First-principles data

20 µm of 2H-AlGaN2, doped to 1.8e16 cm⁻³; GGA-PBEsol; energy above the binaries: 7.9 meV per atom
1.4-µm-thick Ga2AsP layer doped at 1 × 10¹⁵ cm⁻³; GGA-PBEsol; energy above the binaries: 8.4 meV per atom